Q: What does r²SCAN give for Sc2IrAl3 [R-3m]?
A: The number of 3d electrons per scandium atom in filled states is 1.8, the occupied Sc 3d band centre relative to E_F is -1.78 eV, the number of 5d electrons per iridium atom in filled states is 8.2, the occupied Ir 5d band centre relative to E_F is -3.07 eV, the number of 3p electrons per aluminum atom in filled states is 2.5 and the occupied Al 3p band centre relative to E_F is -3.42 eV.

Task: estimate the r²SCAN result for MoRh5Pt6 [Immm].
Answer: bare plasma frequency ω_pl 4.48 eV, √⟨v_F²⟩ 3.10 ×10⁵ m/s, interconnect figure of merit ρλ 8.45 ×10⁻¹⁶ Ω m², minimum unscreened plasma frequency 4.19 eV, maximum Drude plasma frequency 4.96 eV and resistivity–mean free path product along the best axis 7.05 ×10⁻¹⁶ Ω m²

Q: What does r²SCAN give for V2MoO6 [P42/mnm]?
A: The mean V spin moment together with the spin it induces in its surroundings is 1.99 Bohr magnetons.

Q: What does r²SCAN give for Ba4ScRu3O12 [R-3m]?
A: The B_0 is 125 GPa.

Task: estimate the r²SCAN result for Sr2IrPt3Ga4 [P-4m2].
Answer: hyperbolic window width 0.00 eV and average imaginary part of the interband relative permittivity (800–2500 nm) 45

Q: What does r²SCAN give for Ta6Mn5Co [Immm]?
A: The number of 5d electrons per tantalum atom in filled states is 4.0, the occupied Ta 5d band centre relative to E_F is -2.90 eV, the number of 3d electrons per manganese atom in filled states is 6.0, the occupied Mn 3d band centre relative to E_F is -1.98 eV, the number of 3d electrons per cobalt atom in filled states is 7.7 and the occupied Co 3d band centre relative to E_F is -2.88 eV.

Task: estimate the r²SCAN result for Li2ZnGeS4 [Pc].
Answer: effective mass of electrons 1.10 m_e

Task: estimate the r2SCAN + spin-orbit coupling result for MnTa4Se8 [F-43m].
Answer: magnetic anisotropy energy density -0.052 MJ/m³ and magnetocrystalline anisotropy (MCA) -0.094 meV per magnetic atom